* brianite (Na2CaMg(PO4)2), Na_{i}: r2SCAN Eb of one added Na atom -3.39 eV, single-Na insertion potential -3.39 V, ΔV on adding one Na atom 41.1 Å^3